DFT results

At the r2SCAN meta-GGA level, Au2Mg3 (I4/mmm, No. 139) shows an average net Bader charge per Mg atom of 1.54 e and an average net Bader charge per Au atom of -2.30 e.
According to r2SCAN meta-GGA, Hf2ZrMo (P4/mmm) has a shear modulus μ of 34.3 GPa, a tensile modulus of 93.6 GPa, a Poisson's ratio ν of 0.37, a density ρ of 11 g/cc, a bulk modulus −V(∂P/∂V) of 115 GPa and a universal anisotropic index of 0.58.
According to r²SCAN+U, RuCrCa2O6 (C2/m, No. 12) has an elastic tensor component C44 of 68.6 GPa, an elastic tensor component C55 of 117 GPa, an elastic tensor component C66 of 55.4 GPa, an elastic tensor component C15 of 7.0 GPa, an elastic tensor component C25 of -28.1 GPa and an elastic tensor component C35 of -16.7 GPa.
According to r²SCAN+rVV10, MnLiFrSe2 (I-4m2, No. 119) has an E(VB) − E(VB−1) in the spin channel of the valence-band maximum of 0.42 eV.